Simulation summary

Task: estimate the PET-OMAD-S (machine-learned potential) result for B1 SrSe.
Answer: arithmetic mean of the Voigt and Reuss shear moduli 26.73 GPa, E_Hill 65.73 GPa, C11 98.91 GPa, C12 11.27 GPa, C44 18.98 GPa and Hill-averaged Poisson ratio 0.229

Q: What does DFT (PBEsol) give for HfTi2B6 (#166)?
A: The arithmetic mean of the Voigt and Reuss shear moduli is 260.2 GPa, the E_Hill is 586.9 GPa, the highest zone-center phonon frequency of the computed cell is 897.0 cm^-1, the excess enthalpy over a mechanical mixture of P6/mmm TiB2 and P6/mmm HfB2 is 26.11 meV per atom, the Hill-averaged Poisson ratio is 0.128 and the longitudinal sound speed in the polycrystalline material is 9.306 km s⁻¹.

Task: estimate the PET-OMat-S (machine-learned potential) result for MoVC (#156).
Answer: arithmetic mean of the Voigt and Reuss shear moduli 115.7 GPa, E_Hill 298.0 GPa, C11 449.4 GPa, C12 124.4 GPa, C13 145.0 GPa and C33 386.8 GPa

Q: What does PET-OMat-S+D3(BJ) (machine-learned potential) give for rocksalt MgSe?
A: The arithmetic mean of the Voigt and Reuss shear moduli is 46.50 GPa, the E_Hill is 112.8 GPa, the C11 is 134.7 GPa, the C12 is 30.91 GPa, the C44 is 43.20 GPa and the Hill-averaged Poisson ratio is 0.213.